Calculated properties

Cd1 Mn2 Si1 (#123), (110) slab, 7.7 Å film | LDA | net magnetic moment μ: 1.17 Bohr magnetons per atom
Si6 Ta2 Ti1 (#21), (001) slab, 6.6 Å film | PBEsol | ⟨dNN⟩: 2.568 angstrom | separation of the film's two opposite outermost atomic planes: 4.442 angstrom | closest atom–atom distance: 2.539 angstrom
CoNiAl2 (P4/mmm), (110) surface, 6.1 Å film | PBE | ⟨dNN⟩: 2.446 angstrom | separation of the film's two opposite outermost atomic planes: 4.266 angstrom | closest atom–atom distance: 2.398 angstrom
zinc oxide, (10-10) slab, 8.4 Å film | MACE-MPA-0 (machine-learned potential) | surface energy γ: 0.88 J/m2